{"formula": "CrMn5O12", "sg": "C2/m, no. 12", "xc": "r²SCAN+U+rVV10", "elastic tensor component C11 [GPa]": 349, "elastic tensor component C12 [GPa]": 106, "elastic tensor component C13 [GPa]": 19.8, "elastic tensor component C22 [GPa]": 349, "elastic tensor component C23 [GPa]": 19.9, "elastic tensor component C33 [GPa]": 48.6}